DFT results

hybrid DFT (HSE06) run on near-interface H interstitial in SiO2/Si(111), 0.8 Å into the amorphous SiO2 from interface 2, bonded to 1 O at charge +1, bonded to 1 Si at charge -1 (remark: one site in one model; a metastable level; its rebonding leaves an atom further out short of a bond; this method missed its lab check; includes rebonding) finished: vertical level above valence band of Si (charge 0 to -1) = 1.18 eV, relaxation energy after the vertical transition (charge 0 to -1) = 0.45 eV, vertical level above valence band of Si (charge -1 to 0) = 0.44 eV, relaxation energy after the vertical transition (charge -1 to 0) = 0.29 eV, mass-weighted displacement ΔQ between the charge states (0/-1) = 3.8 amu^½ Å